Computed values

formula & space group & system & theory & remark & result \\
\hline
HgCd4S3Te2 (010) & Cm, no. 8 & 6.5 Å film & SCAN+rVV10 & - & E_vac − E_VBM 5.69 eV \\
Zn2Au2Ba3P4 & P-3m1, no. 164 & neutral point defect P_Au, 33-atom cell & HSE12 & - & mean density of states in a window of roughly ±0.4 eV centred on EF 0.086 states/eV per atom \\
Nb3Br8 & - & two-dimensional structure & MGGAC & doubtful & electron work function 4.76 eV \\
15R-SiC & R3m, no. 160 & point defect W_Si (site 4 of 5), 1 in 35 & OFR2 & doubtful: it includes the strain energy of another functional's geometry & substitution energy 4.35 eV \\
In2AuAg3MgCa & Cm, no. 8 & - & PBEsol & - & volume per atom 19.6 A^3/atom \\
Al3PdRh2Zr3 (10-10) & P-62m, no. 189 & 12.3 Å film & PBEsol & - & mean density of states in a window of roughly ±0.2 eV centred on EF 0.749 states/eV per atom \\
Ni2PtCo (100) & I4/mmm, no. 139 & 9.0 Å film & r2SCAN & - & magnetization M 0.97 μB/atom \\
MoN & P6_3/mmc, no. 194 & point defect Na_Mo (site 1 of 2), 2.78% Na & LDA & - & mean density of states in a window of roughly ±0.4 eV centred on EF 0.419 states/eV per atom \\
Pd2Fe3 & P4/mmm, no. 123 & - & r2SCAN & - & mean density of states in a window of roughly ±0.4 eV centred on EF 0.632 states/eV per atom; electron spin polarization in an energy window around EF -63.19 %; maximum site-projected spin moment 3.297 Bohr magnetons \\
HBiSe2O6 & Cc, no. 9 & two-dimensional structure, 1 layer & LDA & - & directionally averaged hole effective mass (harmonic mean) 2.554 m0 \\
VGdO3 (100) & Pnma, no. 62 & 11.2 Å film & HSE06 & not the ground state & maximum site-projected spin moment 6.945 Bohr magnetons \\
AcBr2I & Cmcm, no. 63 & neutral point defect Br_i, 24-atom cell, from the pure elements & HSE06+D3(BJ) & doubtful: it includes the strain energy of another functional's geometry & formation energy E_f 1.53 eV \\